Simulation summary

dangling bond of Si3≡Si• type near the Si(001)/SiO₂ interface (model 3), 0.9 Å into the Si from interface 2 | HSE06 (remark: one site in one model; shallow levels aren't counted) | stable charge state q for E_F = E_V (Si) 0.00 e | most stable charge state for a Fermi level at the Si conduction-band edge -1 e
HfSiO₄ (amorphous), one He atom, at one cell's bottleneck, in a ring of 4 Hf, 2 Si and 6 O atoms, centred 2 Å from the nearest atom of the undisturbed glass, closest contact He to O 2.29 Å | r²SCAN on r²SCAN+rVV10 geometries (remark: not checked against measurements; a learned potential made the glass) | activation energy of permeability (peak of the lowest-barrier path across the glass, gas-phase reference) 0.35 eV | diffusion activation energy E_D (maximum along the most favourable pathway through the glass, measured from the most stable site) 0.37 eV
4H-SiC (P63mc) with a substitutional Ga concentration of 1.3×10²¹/cm³ (2.78% of Si lattice sites), periodic array of neutral dopants, site beside 4 C (hexagonal), at the undoped r2SCAN lattice, site symmetry 3m, no spin-orbit coupling | r2SCAN (remark: not checked against measurements; another form is close in energy, and other methods may prefer it) | distance of the Fermi level below the top of the valence band when as many holes are added to the undoped host's rigid bands 0.197 eV | rigid-band density of states at the Fermi level of the undoped host at the same hole concentration 1e+22 per eV per cm³
Al/Rh-terminated RhAl(110) with one Rh atom 0.2 Å below the surface replaced by Si | RPBE on rescaled rev-vdW-DF2 geometries (remark: the same calculation in rev-vdW-DF2 missed its lab check on pure metals) | E_sub (Si replacing Rh, solid Si and Rh as references) 1.65 eV | impurity segregation energy, E(this site) − E(same site type 4.3 Å deep) -1.72 eV
InGaZnO₄ in a low-density amorphous state at 5.53 g/cm³, In atom (bonded to 5 O; to 6 O without the defect; 2.44 Å from the defect) at an O vacancy holding one H (charge +1; as H on metal; the missing O was bonded to 3 In and 1 Ga; nearest metals Ga at 1.9 Å, In at 2.2 Å, In at 2.4 Å, In at 2.6 Å and Zn at 3.3 Å) | HSE06 on r²SCAN geometries (remark: such values missed their lab check, which had only other elements; a learned potential made the glass; includes a lasting rearrangement of the glass) | ¹¹⁵In quadrupolar coupling constant C_Q -239 MHz
dissociation of SF₃Br into SF₂Br and F in the gas phase | B2GP-PLYP-D3(BJ)//ωB97X-D3(BJ) (remark: not checked against measurements) | dissociation energy at 0 K 3.59 eV
Al-Sc compound Al₃Sc [Pm-3m, No. 221], V_Al–H complex | RPBE on rescaled r²SCAN geometries (remark: not checked against measurements) | log10 of the vacancy concentration per host atom required to trap 50% of the H at 100 °C -8.6 | log10 of the vacancy concentration per host atom required to trap 50% of the H at 400 °C -4.9 | log10 of the vacancy concentration per host atom required to trap 50% of the H at 800 °C -3.2
one Ir atom on unsupported monolayer h-BN with a di-vacancy defect, where it lands | r²SCAN+rVV10 (remark: this method missed its lab check) | vertical distance from the sheet midplane 0.83 Å